{"formula": "La3Ga2Si2", "sg": "C2/m", "xc": "r2SCAN meta-GGA", "field gradient Vzz (Ga) [×10²¹ V/m²]": -1.67, "field gradient's asymmetry (Ga)": 0.82, "quadrupole coupling size (Ga) [MHz]": 6.91, "highest NQR line (Ga) [MHz]": 3.82, "field gradient Vzz (Si) [×10²¹ V/m²]": -3.26, "field gradient's asymmetry (Si)": 0.76}
{"formula": "CaI2·2H2O", "sg": "C2/m, #12", "xc": "r²SCAN+rVV10", "field gradient Vzz (Ca) [×10²¹ V/m²]": -4.60, "field gradient's asymmetry (Ca)": 0.07, "quadrupole coupling size (Ca) [MHz]": 4.54, "highest NQR line (Ca) [MHz]": 0.971, "field gradient Vzz (O) [×10²¹ V/m²]": -15.3, "field gradient's asymmetry (O)": 0.73}
{"formula": "La4GaPS2", "sg": "P2/m, #10", "xc": "r²SCAN+rVV10", "field gradient Vzz (Ga) [×10²¹ V/m²]": 7.47, "field gradient's asymmetry (Ga)": 0.17, "quadrupole coupling size (Ga) [MHz]": 30.9, "highest NQR line (Ga) [MHz]": 15.5, "field gradient Vzz (P) [×10²¹ V/m²]": 0.76, "field gradient's asymmetry (P)": 0.18}
{"formula": "Re3Te4Cl", "sg": "P-1, #2", "xc": "r²SCAN+rVV10", "field gradient Vzz (Cl) [×10²¹ V/m²]": 18.1, "field gradient's asymmetry (Cl)": 0.03, "quadrupole coupling size (Cl) [MHz]": 35.8, "highest NQR line (Cl) [MHz]": 17.9}
{"formula": "Ti4C2BiSb", "sg": "P-6m2, #187", "xc": "r2SCAN meta-GGA", "field gradient Vzz (C) [×10²¹ V/m²]": 0.23, "field gradient's asymmetry (C)": 0.00, "field gradient Vzz (Bi) [×10²¹ V/m²]": -61.5, "field gradient's asymmetry (Bi)": 0.00, "quadrupole coupling size (Bi) [MHz]": 627, "highest NQR line (Bi) [MHz]": 105}
{"formula": "Sr2CdRhO6", "sg": "P21/c, #14", "xc": "r2SCAN meta-GGA", "field gradient Vzz (Rh) [×10²¹ V/m²]": -0.40, "field gradient's asymmetry (Rh)": 0.39}
{"formula": "Ba2Co(SeO3)2Cl2", "sg": "Pnnm, #58", "xc": "r²SCAN+U", "field gradient Vzz (Ba) [×10²¹ V/m²]": 7.19, "field gradient's asymmetry (Ba)": 0.85, "quadrupole coupling size (Ba) [MHz]": 41.0, "highest NQR line (Ba) [MHz]": 22.9, "field gradient Vzz (Co) [×10²¹ V/m²]": -8.19, "field gradient's asymmetry (Co)": 0.95}
{"formula": "BaZn2(PO4)2", "sg": "R-3, #148", "xc": "r2SCAN meta-GGA", "field gradient Vzz (Ba) [×10²¹ V/m²]": 10.5, "field gradient's asymmetry (Ba)": 0.00, "quadrupole coupling size (Ba) [MHz]": 59.8, "highest NQR line (Ba) [MHz]": 29.9, "field gradient Vzz (Zn) [×10²¹ V/m²]": -1.02, "field gradient's asymmetry (Zn)": 0.00}
{"formula": "C20H34N6NiO4", "sg": "P-1, #2", "xc": "r²SCAN+rVV10", "field gradient Vzz (Ni) [×10²¹ V/m²]": 9.51, "field gradient's asymmetry (Ni)": 0.26, "quadrupole coupling size (Ni) [MHz]": 37.3, "highest NQR line (Ni) [MHz]": 18.8}
{"formula": "Sr3PdCu3", "sg": "C2/m, #12", "xc": "r2SCAN meta-GGA", "field gradient Vzz (Pd) [×10²¹ V/m²]": 5.92, "field gradient's asymmetry (Pd)": 0.22, "quadrupole coupling size (Pd) [MHz]": 94.4, "highest NQR line (Pd) [MHz]": 28.1}
{"formula": "Sc10Ga3Sb3", "sg": "P-62m, #189", "xc": "r2SCAN meta-GGA", "field gradient Vzz (Ga) [×10²¹ V/m²]": 6.68, "field gradient's asymmetry (Ga)": 0.35, "quadrupole coupling size (Ga) [MHz]": 27.6, "highest NQR line (Ga) [MHz]": 14.1, "field gradient Vzz (Sb) [×10²¹ V/m²]": 11.0, "field gradient's asymmetry (Sb)": 0.14}
{"formula": "Zr3BN", "sg": "Cmcm", "xc": "r2SCAN meta-GGA", "field gradient Vzz (B) [×10²¹ V/m²]": -0.33, "field gradient's asymmetry (B)": 0.97, "quadrupole coupling size (B) [MHz]": 0.321, "highest NQR line (B) [MHz]": 0.184, "field gradient Vzz (N) [×10²¹ V/m²]": -0.84, "field gradient's asymmetry (N)": 0.14}
{"formula": "NiPd3Zn12", "sg": "P4/mmm, #123", "xc": "r2SCAN meta-GGA", "field gradient Vzz (Ni) [×10²¹ V/m²]": 0.27, "field gradient's asymmetry (Ni)": 0.00, "quadrupole coupling size (Ni) [MHz]": 1.04, "highest NQR line (Ni) [MHz]": 0.520}
{"formula": "K2MoBr5Cl", "sg": "C2, #5", "xc": "r²SCAN+U+rVV10", "field gradient Vzz (Mo) [×10²¹ V/m²]": -13.2, "field gradient's asymmetry (Mo)": 0.20, "quadrupole coupling size (Mo) [MHz]": 7.02, "highest NQR line (Mo) [MHz]": 2.09, "field gradient Vzz (Cl) [×10²¹ V/m²]": 10.2, "field gradient's asymmetry (Cl)": 0.65}
{"formula": "ErRu2P2", "sg": "I4/mmm, #139", "xc": "r2SCAN meta-GGA", "field gradient Vzz (Ru) [×10²¹ V/m²]": 0.09, "field gradient's asymmetry (Ru)": 0.00, "quadrupole coupling size (Ru) [MHz]": 1.00, "highest NQR line (Ru) [MHz]": 0.301, "field gradient Vzz (P) [×10²¹ V/m²]": 3.59, "field gradient's asymmetry (P)": 0.00}
{"formula": "ordered Ta2.5Nb2.5Mo", "sg": "C2/m, #12", "xc": "r2SCAN meta-GGA", "field gradient Vzz (Mo) [×10²¹ V/m²]": -0.99, "field gradient's asymmetry (Mo)": 0.51, "quadrupole coupling size (Mo) [MHz]": 0.525, "highest NQR line (Mo) [MHz]": 0.150}
{"formula": "Sr3MgO", "sg": "Pm-3m, #221", "xc": "r²SCAN+rVV10", "field gradient Vzz (Sr) [×10²¹ V/m²]": -6.85, "field gradient's asymmetry (Sr)": 0.00, "quadrupole coupling size (Sr) [MHz]": 50.5, "highest NQR line (Sr) [MHz]": 8.42, "field gradient Vzz (Mg) [×10²¹ V/m²]": 0.00, "field gradient Vzz (O) [×10²¹ V/m²]": 0.00}
{"formula": "CePdP", "sg": "P63/mmc", "xc": "r2SCAN meta-GGA", "field gradient Vzz (P) [×10²¹ V/m²]": -3.55, "field gradient's asymmetry (P)": 0.00}
{"formula": "Mg4NiGa3", "sg": "Pmm2, #25", "xc": "r2SCAN meta-GGA", "field gradient Vzz (Ni) [×10²¹ V/m²]": -0.73, "field gradient's asymmetry (Ni)": 0.78, "quadrupole coupling size (Ni) [MHz]": 2.84, "highest NQR line (Ni) [MHz]": 1.56}
{"formula": "Hf2Rh2Au", "sg": "P4/mbm, #127", "xc": "r2SCAN meta-GGA", "field gradient Vzz (Hf) [×10²¹ V/m²]": 15.1, "field gradient's asymmetry (Hf)": 0.38, "quadrupole coupling size (Hf) [MHz]": 1227, "highest NQR line (Hf) [MHz]": 259, "field gradient Vzz (Rh) [×10²¹ V/m²]": 8.93, "field gradient's asymmetry (Rh)": 0.39}
{"formula": "C3H10ClN3S", "sg": "P-1", "xc": "r²SCAN+rVV10", "field gradient Vzz (S) [×10²¹ V/m²]": 21.5, "field gradient's asymmetry (S)": 0.06, "quadrupole coupling size (S) [MHz]": 36.0, "highest NQR line (S) [MHz]": 18.0, "field gradient Vzz (Cl) [×10²¹ V/m²]": -1.57, "field gradient's asymmetry (Cl)": 0.86}
{"formula": "Mg3Ni2Ge3", "sg": "Cmcm, #63", "xc": "r2SCAN meta-GGA", "field gradient Vzz (Ni) [×10²¹ V/m²]": 2.07, "field gradient's asymmetry (Ni)": 0.40, "quadrupole coupling size (Ni) [MHz]": 8.11, "highest NQR line (Ni) [MHz]": 4.16}
{"formula": "La4SbP2O", "sg": "Cmcm, #63", "xc": "r²SCAN+rVV10", "field gradient Vzz (Sb) [×10²¹ V/m²]": 13.7, "field gradient's asymmetry (Sb)": 0.24, "quadrupole coupling size (Sb) [MHz]": 179, "highest NQR line (Sb) [MHz]": 53.2, "field gradient Vzz (P) [×10²¹ V/m²]": 0.61, "field gradient's asymmetry (P)": 0.19}
{"formula": "NbNiIrAl", "sg": "I-4m2", "xc": "r2SCAN meta-GGA", "field gradient Vzz (Nb) [×10²¹ V/m²]": 3.26, "field gradient's asymmetry (Nb)": 0.00, "quadrupole coupling size (Nb) [MHz]": 25.2, "highest NQR line (Nb) [MHz]": 4.20, "field gradient Vzz (Ni) [×10²¹ V/m²]": -7.01, "field gradient's asymmetry (Ni)": 0.00}
{"formula": "RbTl(SO4)2", "sg": "R32, #155", "xc": "r2SCAN meta-GGA", "field gradient Vzz (S) [×10²¹ V/m²]": -2.79, "field gradient's asymmetry (S)": 0.00, "quadrupole coupling size (S) [MHz]": 4.68, "highest NQR line (S) [MHz]": 2.34}
{"formula": "TiNbCu", "sg": "P4/nmm, #129", "xc": "r2SCAN meta-GGA", "field gradient Vzz (Ti) [×10²¹ V/m²]": 1.23, "field gradient's asymmetry (Ti)": 0.00, "quadrupole coupling size (Ti) [MHz]": 7.36, "highest NQR line (Ti) [MHz]": 1.58, "field gradient Vzz (Nb) [×10²¹ V/m²]": 2.36, "field gradient's asymmetry (Nb)": 0.00}
{"formula": "SrMnB2O5", "sg": "Pbca, #61", "xc": "r²SCAN+U", "field gradient Vzz (Sr) [×10²¹ V/m²]": -6.60, "field gradient's asymmetry (Sr)": 0.92, "quadrupole coupling size (Sr) [MHz]": 48.7, "highest NQR line (Sr) [MHz]": 7.53, "field gradient Vzz (Mn) [×10²¹ V/m²]": 1.96, "field gradient's asymmetry (Mn)": 0.59}
{"formula": "CsCmGeS4", "sg": "P212121, #19", "xc": "r²SCAN+rVV10", "field gradient Vzz (Cs) [×10²¹ V/m²]": 6.51, "field gradient's asymmetry (Cs)": 0.29, "quadrupole coupling size (Cs) [MHz]": 0.540, "highest NQR line (Cs) [MHz]": 0.115, "field gradient Vzz (Ge) [×10²¹ V/m²]": -2.90, "field gradient's asymmetry (Ge)": 0.68}
{"formula": "La4Bi2AsS", "sg": "Imma, #74", "xc": "r²SCAN+rVV10", "field gradient Vzz (As) [×10²¹ V/m²]": 1.66, "field gradient's asymmetry (As)": 0.31, "quadrupole coupling size (As) [MHz]": 12.5, "highest NQR line (As) [MHz]": 6.36, "field gradient Vzz (S) [×10²¹ V/m²]": 1.10, "field gradient's asymmetry (S)": 0.04}
{"formula": "NaCu2(SeO4)2(OH)2", "sg": "C2/m, #12", "xc": "r2SCAN meta-GGA", "field gradient Vzz (Na) [×10²¹ V/m²]": 0.50, "field gradient's asymmetry (Na)": 0.94, "quadrupole coupling size (Na) [MHz]": 1.27, "highest NQR line (Na) [MHz]": 0.721, "field gradient Vzz (Cu) [×10²¹ V/m²]": -17.8, "field gradient's asymmetry (Cu)": 0.08}
{"formula": "Eu(SH)I", "sg": "P63mc", "xc": "r²SCAN+rVV10", "field gradient Vzz (Eu) [×10²¹ V/m²]": 12.2, "field gradient's asymmetry (Eu)": 0.00, "quadrupole coupling size (Eu) [MHz]": 267, "highest NQR line (Eu) [MHz]": 80.2, "field gradient Vzz (H) [×10²¹ V/m²]": 2.22, "field gradient's asymmetry (H)": 0.00}
{"formula": "Cs2Hg2PtBr8", "sg": "C2/m", "xc": "r²SCAN+rVV10", "field gradient Vzz (Cs) [×10²¹ V/m²]": -5.58, "field gradient's asymmetry (Cs)": 0.70, "quadrupole coupling size (Cs) [MHz]": 0.463, "highest NQR line (Cs) [MHz]": 0.094}